r²SCAN+rVV10 gives C11H10Br2O3 (space group P21) a hole effective mass along b of 2.3 m0, an out-of-plane hole effective mass (⊥ ab) of 4.1 m0 and a hole effective mass along a of 12 m0. r²SCAN+rVV10 gives Na₂TlGaBr₄ (space group P2/m) an out-of-plane hole effective mass (⊥ ab) of 0.39 m0, a hole effective mass along a of 1.9 m0 and a hole effective mass along b of 1.9 m0.